| Crystal | Case | Functional | Remark | Result |
|---|---|---|---|---|
| amorphous InZnO_x (In/Zn = 1/5) | O atom (bonded to 4 Zn; 3.65 Å from the defect) at an O vacancy (charge +2; the missing O was bonded to 4 Zn; nearest metals Zn at 1.7 Å, Zn at 2.4 Å, Zn at 2.7 Å, Zn at 2.9 Å and In at 3.1 Å) | HSE06 on r2SCAN geometries | such values missed their lab check; a learned potential made the glass; includes a lasting rearrangement of the glass; the sign means little, as η is near 1 | ¹⁷O quadrupolar coupling constant C_Q 1.65 MHz |
| amorphous GaZnO_x (Ga/Zn = 1/2) | Ga atom (bonded to 4 O; 3.68 Å from the defect) at an O vacancy (charge +2; the missing O was bonded to 1 Ga and 3 Zn; nearest metals Zn at 2.3 Å, Zn at 2.8 Å, Zn at 3.3 Å, Zn at 3.3 Å and Zn at 3.6 Å) | r²SCAN | such values missed their lab check; a learned potential made the glass; includes a lasting rearrangement of the glass | ⁷¹Ga quadrupole coupling C_Q (eQV_zz/h) -20.9 MHz; asymmetry parameter of the nuclear quadrupole interaction 0.51 |